Computed values

compound & case & functional & remark & result \\
\hline
amorphous SiO$_{2}$ with a surface OH density of 4.1 nm⁻² & band of the Si-O stretch of OH bonded to Si (3 modes per cell) at the reacting site before the step O-H* + O-Hf(OH)3* → (O)2Hf(OH)2* + H2O (earlier: HfCl4 binds at O-H and loses Cl as HCl, then H2O replaces the grafted group's Cl with OH, releasing HCl (three times)), 1.5 nm² supercell & r²SCAN+rVV10 & such values missed their lab check in r2SCAN+rVV10; one small patch, and a learned potential made the glass & lowest harmonic normal-mode frequency within the band 951 cm⁻¹; highest harmonic frequency in the band 1001 cm⁻¹; harmonic infrared absorption frequency for surface-normal polarisation 982 cm⁻¹; harmonic frequency for in-plane polarization 971 cm⁻¹ \\
Si$_{0.5}$Ge$_{0.5}$(001) slab with 2×1 reconstruction and H passivation of the remaining surface sites & band of the rock of GeH3 bonded to Si (mixed with the motion of the slab's own bonds; 4 modes per cell) at the reacting site after the step Ge2H6(g) → GeH3* + GeH3* (at the two atoms of one dimer (bare Si and bare Si)), 2.5 nm² supercell & r²SCAN+rVV10 & the product may have lower forms & lowest harmonic normal-mode frequency within the band 462 cm⁻¹; highest harmonic frequency in the band 487 cm⁻¹ \\